DFT results

formula & symmetry & method & result \\
\hline
Ta$_8$CN$_7$ & Fm$\bar{3}$m & DFT (r2SCAN) & ratio of the two largest principal plasma energies (smaller/larger) 1; planar-surface α$_s$ 12 %; daylight transmittance at a film thickness of 10 nm 25 %; plasmonic quality factor −ε$_1$/ε$_2$ at 633 nm 2.67; reflectance at 633 nm 88 %; polarised reflectance contrast ΔR at 633 nm 0 points \\
Ti$_2$Sn$_3$ & Cmce & r²SCAN+rVV10 & ratio of the two largest principal plasma energies (smaller/larger) 0.81; planar-surface α$_s$ 43 %; daylight transmittance at a film thickness of 10 nm 21 %; plasmonic quality factor −ε$_1$/ε$_2$ at 633 nm 0.00; reflectance at 633 nm 54 %; polarised reflectance contrast ΔR at 633 nm 3 points \\
Ti$_6$N & P$\bar{3}$1m & DFT (r2SCAN) & ratio of the two largest principal plasma energies (smaller/larger) 0.79; planar-surface α$_s$ 43 %; daylight transmittance at a film thickness of 10 nm 18 %; plasmonic quality factor −ε$_1$/ε$_2$ at 633 nm 0.00; reflectance at 633 nm 55 %; polarised reflectance contrast ΔR at 633 nm 6 points \\
Ti$_3$Sn & Cmcm & r²SCAN+rVV10 & ratio of the two largest principal plasma energies (smaller/larger) 0.79; planar-surface α$_s$ 45 %; daylight transmittance at a film thickness of 10 nm 25 %; plasmonic quality factor −ε$_1$/ε$_2$ at 633 nm 0.00; reflectance at 633 nm 50 %; polarised reflectance contrast ΔR at 633 nm 4 points \\
Ta$_8$Al & R$\bar{3}$ & r²SCAN+D4 & ratio of the two largest principal plasma energies (smaller/larger) 1; planar-surface α$_s$ 35 % \\
SrNiAs$_2$ & Cmcm & r²SCAN+rVV10 & ratio of the two largest principal plasma energies (smaller/larger) 0.83; planar-surface α$_s$ 45 %; daylight transmittance at a film thickness of 10 nm 36.6 % \\
HfCuGeAs & P4/nmm & DFT (r2SCAN) & ratio of the two largest principal plasma energies (smaller/larger) 1; planar-surface α$_s$ 48 %; daylight transmittance at a film thickness of 10 nm 24 %; plasmonic quality factor −ε$_1$/ε$_2$ at 633 nm 0.00; reflectance at 633 nm 46 %; polarised reflectance contrast ΔR at 633 nm 4 points \\
AgSn2Sb3 & P-3m1 & DFT (r2SCAN) & ratio of the two largest principal plasma energies (smaller/larger) 0.91; planar-surface α$_s$ 18 %; daylight transmittance at a film thickness of 200 nm 0.00 %; plasmonic quality factor −ε$_1$/ε$_2$ at 555 nm 1.52; reflectance at 555 nm 82 %; polarised reflectance contrast ΔR at 555 nm 3 points \\